First-principles data

When an O atom (bonded to C, and to Zr of the surface) of intact adsorbed RuCpEt(CO)2 on ZrO2(-111) (monoclinic, hydroxylated, bridging OH at 4.5 nm⁻²) (at a coverage of 0.75/nm²) is calculated with PBEsol ΔSCF on r2SCAN+rVV10 geometries (remark: its lab check passed, but had no case like this), the O 1s core-level binding energy (CLBE, from the surface's pre-adsorption vacuum level, aligned to one measured peak) is 538.52 eV and the oxygen 1s core-electron binding energy shift (ΔCEBE) from the same level in the substrate is 3.69 eV.
We ran PBEsol ΔSCF on r2SCAN+rVV10 geometries on a surface O atom (bonded to Si, and to Ni of the adsorbate; level with the adsorbate-free surface's top heavy atom) beside the adsorbed product of the step O-Ni(C5H5)* + HCOOH → O-Ni(O2CH)* + CpH (earlier: NiCp2 binds at O-H and loses Cp as CpH) on α-cristobalite SiO2(101) surface with 4.9 single silanol groups per nm² (at a coverage of 0.61/nm²) (remark: its lab check passed, but had no case like this; the product may have lower forms) and found that its O 1s core-level binding energy (CLBE, from the surface's pre-adsorption vacuum level, aligned to one measured peak) is 536.43 eV and its oxygen 1s core-electron binding energy shift (ΔCEBE) from the same level in the substrate is -1.51 eV.
When an O atom (bonded to O, and to Hf of the surface) of intact adsorbed O3 on fluorinated (-111) surface of monoclinic HfO2 with 18.3 F atoms per nm² (at a coverage of 0.76/nm²) is calculated with r2SCAN ΔSCF on r2SCAN+rVV10 geometries (remark: its lab check passed, but had no case like this; the surface is metastable, as it has a lower form; less sure, as electrons probably drifted into a level that the hole pulls down), the O 1s core-level binding energy (CLBE, from the surface's pre-adsorption vacuum level, aligned to one measured peak) is 540.24 eV, the oxygen 1s core-electron binding energy shift (ΔCEBE) from the same level in the substrate is 2.40 eV and the final-state (screening) contribution to the O 1s binding energy shift from the substrate line is -0.38 eV.
When a surface O atom (bonded to 2 H and Zn; donating an H bond to O; 0.7 Å above the adsorbate-free surface's top heavy atom) beside reacted SiH3(NiPr2) (split into C6H16NSi (on O) and H (on Zn)) on hydroxylated (0001) surface of wurtzite ZnO with 5.6 bridging OH groups per nm² (at a coverage of 0.92/nm²) is calculated with r2SCAN ΔSCF on r2SCAN+rVV10 geometries (remark: its lab check passed, but had no case like this; the slab has an unscreened polarization field; the slab's own field lowers the top's lines by roughly 0.2 eV against the substrate's; other products may be lower), the O 1s core-level binding energy (CLBE, from the surface's pre-adsorption vacuum level, aligned to one measured peak) is 536.16 eV, the oxygen 1s core-electron binding energy shift (ΔCEBE) from the same level in the substrate is 2.88 eV and the initial-state component of the O 1s binding energy shift with respect to the substrate line is 1.22 eV.